First-principles data

transition-state theory on HSE06-D3(BJ)//r2SCAN+rVV10 with a ωB97M-V cluster correction predicts that the etch step (*O)2SiCl2 + HCl(g) + H2O(g) → (*O)SiCl3 + *OH + H2O(g) (HCl breaking the Si-O back bond, with H2O as the proton's relay; once the site has reacted with 1 HCl) on α-cristobalite SiO2(101) with a surface Cl concentration of 4.9 × 10¹⁴ atoms/cm² (cell area 1.63 nm²) (remark: r2SCAN+rVV10 missed its lab check on barriers) has a log10 of the rate constant of crossing the barrier in s⁻¹ (from the adsorbed state, 25 °C) of -19.4, a log10 of the rate constant of crossing the barrier in s⁻¹ (from the adsorbed state, 250 °C) of -7.1 and a log10 of the rate constant of crossing the barrier in s⁻¹ (from the adsorbed state, 600 °C) of -0.6.